{"compound": "ordered TaW2.5Mo2.5", "space_group": "C2/m", "method": "r2SCAN meta-GGA", "bulk modulus B_0 [GPa]": 281}